Simulation summary

Formula & Space group & System & Method & Remark & Result & lab value \\
\hline
hexagonal Pd2AgCu2In & P-6m2 & pressurized to 16 GPa & DFT-PBEsol & - & density of states within about 0.2 eV of the Fermi level 0.343 states/eV per atom & - \\
Heusler MnCo2Sn & - & uniaxial strain ε = +2% along [110] & DFT-PBEsol & - & magnetic moment 1.26 μB per atom & unstrained MnCo2Sn (Fm-3m): saturation moment per atom = 1.27 μB \\
orthorhombic VB4 & Immm & - & DFT-r2SCAN & - & density of states within about 0.2 eV of the Fermi level 0.298 states/eV per atom & - \\
tetragonal HfMn2Ni9 & P4/mmm & uniaxial strain ε = +1.5% along [100] & PET-OMat-S (machine-learned potential) & - & energy relative to the unstrained cell 1.219 meV/atom; uniaxial stress, positive in tension 2.260 GPa & - \\
cubic SnC2N4 & Pn-3m & - & DFT-HSE06 & - & density 1.715 g/cm³; mean distance to the nearest neighbour 1.308 Å; lattice constant a 7.274 Å; mean distance from the Sn site to its 4 nearest neighbours 1.948 Å & - \\
rhombohedral Ta2Cu2C & R-3m & - & DFT-r2SCAN & - & density of states within about 0.2 eV of the Fermi level 0.285 states/eV per atom; shear modulus (Hill average) 79.69 GPa; Young's modulus (Hill average) 209.5 GPa; elastic constant C11 314.8 GPa; elastic constant C12 150.3 GPa; elastic constant C13 130.0 GPa & - \\
monoclinic Ba2Cu2HfS5 & C2/m & - & DFT-PBEsol & - & volume 21.2 Å³ per atom & - \\
NaBaAgGeS4 & I-4 & - & PET-OMat-S (machine-learned potential) & - & lowest optical phonon at the zone centre (negative if imaginary) 25.02 cm⁻¹ & - \\
cubic Au2Al3Zn & Pn-3m & - & optB88-vdW & - & formation energy -0.40 eV per atom & - \\
tetragonal Hg8Ge & I4/mmm & - & PET-MAD-S 1.6 (machine-learned potential) & without LO-TO splitting & highest zone-center phonon 72 cm⁻¹ & - \\
NbNi2Al5 & I4/mmm & - & DFT-r2SCAN & - & bulk modulus 149 GPa & - \\
monoclinic Pb2Sn6Se7S & Cm & - & MACE-MPA-0 (machine-learned potential) & - & volume 28.8 Å³ per atom & - \\